HSE06+D3(BJ) run on Ga4TeSeS2 [R3m] finished: lowest optical phonon frequency at Γ (imaginary shown as negative) = 22.90 cm^-1
GGA-PBEsol run on Cd1 K2 O4 Sn1 [I-4] finished: lowest optical phonon frequency at Γ (imaginary shown as negative) = 82.82 cm^-1, mean electronic dielectric constant ε_∞ = 3.601, directionally averaged long-wavelength refractive index = 1.898, birefringence (n_e − n_o) = -0.008